Calculations on Li2NbSbO6 (No. 146) with PBEsol yield a heat of formation of -2.17 eV per atom.

Calculations on Ag4In (P-6m2) with PBE+D4 (remark: doubtful: it includes the strain energy of another functional's geometry) yield a heat of formation of 0.04 eV per atom.

Calculations on NbTiO4 (No. 65) with PBEsol yield a heat of formation of -2.89 eV per atom.

Calculations on TiNbGe4 (F222) with r2SCAN yield a heat of formation of -0.35 eV per atom.

With PBE, we obtain for Ni3GaSn (No. 166) a heat of formation of -0.29 eV per atom.

Calculations on ordered In0.75Ga0.25Sb (No. 6) with PBEsol+D3(BJ) (remark: doubtful: it includes the strain energy of another functional's geometry) yield a heat of formation of 0.04 eV per atom.

With PBE, we obtain for CrPd2NiB2 (No. 21) a heat of formation of 0.00 eV per atom.

With PBE, we obtain for Ga3Al2PAs4 (No. 160) a heat of formation of -0.41 eV per atom.